Q: What does hybrid DFT (HSE06) give for N migration by the interstitial mechanism in CaF2 (Fm-3m) (path: the lowest for long-range travel, charge +1) (remark: not checked against measurements)?
A: The migration barrier is 0.97 eV and the migration volume (positive if pressure raises the barrier) is -0.4 Å³.

Task: estimate the DFT (r2SCAN) result for diffusion of the pair of substitutional P and a vacancy on Cu sites along the (112)[1-10] symmetric tilt grain boundary in θ-CuAl2 (remark: not checked against measurements; the defect's lowest form includes an antisite, and might come apart; a path might leave an antisite behind; a lower path may exist).
Answer: migration barrier (along [1-10]) 1.72 eV, migration barrier (along [11-1]) 1.72 eV, migration barrier in the easiest direction minus the bulk's 0.56 eV and migration barrier in the easiest direction minus the bulk's, plus the segregation energy -0.05 eV

Q: What does DFT (r2SCAN) give for Nb migration by the vacancy mechanism in MoN (Pnma) (on Mo's site, paired with a vacancy of Mo, axes b < c < a) (remark: not checked against measurements; the perfect host can distort, which makes this less sure; activation energies built on it missed their lab check)?
A: The migration barrier (along [010]) is 2.91 eV, the upper bound on the migration barrier (in all three dimensions) is 2.94 eV and the top of the highest hop in which the guest moves (above the lowest guest-vacancy pair) is 2.53 eV.

Q: What does RPBE on r²SCAN geometries give for palladium diffusion by exchange with a vacancy in TiTaN2 (titanium tantalum nitride) (I41/amd, tetragonal) (ordered compound, not a random alloy, X_N–V_N pair (X = migrating atom)) (remark: not checked against measurements; activation energies built on it missed their lab check)?
A: The migration barrier (along [010]) is 2.59 eV, the upper bound on the migration barrier (in all three dimensions) is 2.67 eV and the top of the highest hop in which the guest moves (above the lowest guest-vacancy pair) is 1.65 eV.

Q: What does DFT (r2SCAN) give for migration of the indium interstitial in NbC (niobium carbide) (Fm-3m, cubic) (remark: not checked against measurements)?
A: The migration barrier (in all three dimensions) is 3.32 eV, the solution energy at the highest saddle (against bulk In) is 14.39 eV, the energy of the true interstitial above the lowest form, where it takes a host atom's site is 1.61 eV and the migration barrier as a true interstitial, never resting on a host atom's site is 1.72 eV.

Task: estimate the hybrid DFT (HSE06) result for migration of the argon interstitial in cubic BAs (path: the lowest for long-range travel, charge 0) (remark: not checked against measurements).
Answer: migration barrier 1.83 eV, migration volume (positive if pressure raises the barrier) 4.5 Å³, slope of the migration barrier with tensile biaxial strain in the (001) plane (minimum over orientations) -86 meV/%, slope of the migration barrier with tensile biaxial strain in the (001) plane (maximum over orientations) -16 meV/%, slope of the migration barrier with tensile strain under uniaxial stress along [110] (minimum over orientations) -129 meV/% and slope of the migration barrier with tensile strain under uniaxial stress along [110] (maximum over orientations) 48 meV/%

Task: estimate the PBEsol on r²SCAN geometries result for tin diffusion by exchange with a vacancy in Ni3Si (nickel silicide) (Pm-3m, cubic) (starting from an Sn_Ni–V_Ni pair, whose minimum-energy arrangement puts Sn on the Si sublattice) (remark: not checked against measurements; an upper bound; activation energies built on it missed their lab check).
Answer: migration barrier (in all three dimensions) 1.36 eV and top of the highest hop in which the guest moves (above the lowest guest-vacancy pair) 0.62 eV

Task: estimate the optB86b-vdW on r²SCAN geometries result for Ni migration by the vacancy mechanism in Hf (P63/mmc) (on Hf's site, paired with a vacancy of Hf) (remark: not checked against measurements).
Answer: migration barrier (within the (001) plane) 0.66 eV, upper bound on the migration barrier (in all three dimensions) 0.72 eV, top of the highest hop in which the guest moves (above the lowest guest-vacancy pair) 0.67 eV and solute-vacancy binding energy (positive if they attract) 0.09 eV

Q: What does RPBE on r²SCAN geometries give for bismuth diffusion by exchange with a vacancy in HfN (hafnium nitride) (Fm-3m, cubic) (substituting for N, as a complex with a vacant N site) (remark: not checked against measurements; activation energies built on it missed their lab check)?
A: The migration barrier (in all three dimensions) is 2.83 eV and the top of the highest hop in which the guest moves (above the lowest guest-vacancy pair) is 2.83 eV.

Task: estimate the RPBE on r²SCAN geometries result for niobium diffusion by exchange with a vacancy in RuSi (ruthenium silicide) (Pm-3m, cubic) (substituting for Ru, as a complex with a vacant Ru site) (remark: not checked against measurements; an upper bound; activation energies built on it missed their lab check).
Answer: migration barrier (in all three dimensions) 3.02 eV and top of the highest hop in which the guest moves (above the lowest guest-vacancy pair) 2.11 eV

Task: estimate the RPBE on r²SCAN geometries result for lanthanum diffusion by exchange with a vacancy in IrAl intermetallic (Pm-3m, cubic) (substituting for Al, as a complex with a vacant Al site) (remark: not checked against measurements; an upper bound; activation energies built on it missed their lab check).
Answer: migration barrier (in all three dimensions) 1.96 eV and top of the highest hop in which the guest moves (above the lowest guest-vacancy pair) 0.35 eV

Task: estimate the DFT (r2SCAN) result for magnesium diffusion by exchange with a vacancy in Pd2Si (palladium silicide) (P-62m, hexagonal) (substituting for Pd, as a complex with a vacant Pd site) (remark: not checked against measurements; the whole cell distorts, so it may depend on the cell's size; activation energies built on it missed their lab check).
Answer: migration barrier (within the (001) plane) 1.17 eV, upper bound on the migration barrier (in all three dimensions) 1.50 eV and top of the highest hop in which the guest moves (above the lowest guest-vacancy pair) 0.45 eV

Q: What does DFT (r2SCAN) give for diffusion of the pair of substitutional P and a vacancy on Al sites along the Σ5 (210)[001] symmetric tilt grain boundary in L12 Al3Sc (remark: not checked against measurements)?
A: The migration barrier (along [001]) is 1.15 eV, the migration barrier (along [1-20]) is 1.27 eV, the migration barrier in the easiest direction minus the bulk's is -0.14 eV and the migration barrier in the easiest direction minus the bulk's, plus the segregation energy is -1.81 eV.

Task: estimate the DFT (r2SCAN) result for Bi migration by the vacancy mechanism in NiAl (Pm-3m) (on Al's site, paired with a vacancy of Al) (remark: not checked against measurements; an upper bound; activation energies built on it missed their lab check).
Answer: migration barrier (in all three dimensions) 2.59 eV and top of the highest hop in which the guest moves (above the lowest guest-vacancy pair) 1.30 eV

Task: estimate the DFT (r2SCAN) result for nickel diffusion by exchange with a vacancy in TiSi (titanium silicide) (Pnma, orthorhombic) (replacing titanium, paired with a titanium vacancy, with b < c < a) (remark: not checked against measurements; activation energies built on it missed their lab check).
Answer: migration barrier (along [010]) 3.22 eV, upper bound on the migration barrier (in all three dimensions) 3.68 eV and top of the highest hop in which the guest moves (above the lowest guest-vacancy pair) 0.85 eV

Task: estimate the DFT (r2SCAN) result for Be migration by the vacancy mechanism in NiSi (Pnma) (on Si's site, paired with a vacancy of Si, axes b < a < c) (remark: not checked against measurements; activation energies built on it missed their lab check).
Answer: migration barrier (along [010]) 0.90 eV, upper bound on the migration barrier (in all three dimensions) 1.48 eV and top of the highest hop in which the guest moves (above the lowest guest-vacancy pair) 0.90 eV